Simulation summary

- zinc-blende silicon carbide, Cd_C, defect charge of +4: r2SCAN displacement of Cd from the lattice site 0.01 Å